| Formula | Space group | System | Functional | Separation of the titanium–silicon neighbours most extended by the load when sheared to 28% strain [angstrom] |
|---|---|---|---|---|
| hexagonal pentatitanium trisilicide (Ti5Si3) | P6_3/mcm | Mn5Si3-type crystal, [0001] shear loading on (01-10), cell otherwise free to relax | DFT-r2SCAN | 3.337 |